Computed values

Task: estimate the optB88-vdW//rev-vdW-DF2 result for the elementary step CH3N(C)CH2CN(CH3)CH3* + * → CH3N(C)CH2CN(CH2)CH3* + H* on Ni(111) (remark: the same calculation in rev-vdW-DF2 missed its lab check).
Answer: energy barrier for the surface reaction from the adsorbed initial state 0.92 eV